First-principles data

Crystal & Theory & Breaking Mo-I bond distance at the TS [angstrom] & Rigid-slab imaginary frequency at the first-order saddle point, given as a positive number [1/cm] & Q_ads^TS (Bader, net) [e] & Zero-point vibrational energy correction to the forward reaction barrier [eV] \\
\hline
surface reaction Mo(HI)(NH)(ads) → Mo(NH)(ads) + HI(ads) on Mo/N-terminated β-Mo₂N(001) & rev-vdW-DF2 & 3.19 & 45 & -0.41 & -0.04 \\
the reaction MoOI* → MoO* + I* on Mo(111) & rev-vdW-DF2 & 4.29 & 31 & -1.22 & -0.01 \\